* Eu₂GeB₂O₈ (space group Pbcn, no. 60): r2SCAN energy of formation -2.7 eV/atom
* BaPt₃Ga₄ (space group P4/mmm, no. 123): r2SCAN energy of formation -0.8 eV/atom
* NH4CmP4O12 (space group C2/c): r2SCAN energy of formation -2.1 eV/atom
* ScCo4P2 (space group P42/mnm): r2SCAN energy of formation -0.7 eV/atom
* TiV₂Sn (space group Ama2, no. 40): r2SCAN energy of formation -0.2 eV/atom
* Hf₂VAl₃ (space group P6₃/mmc, no. 194): r2SCAN energy of formation -0.5 eV/atom
* Cs2CO3 (space group P63/mmc): r2SCAN energy of formation -1.9 eV/atom; vs experiment: Cs2CO3 (P21/c): formation enthalpy -1139.7 kJ/mol (298 K)
* TaVRhIr (space group I4̄m2, no. 119): r2SCAN energy of formation -0.6 eV/atom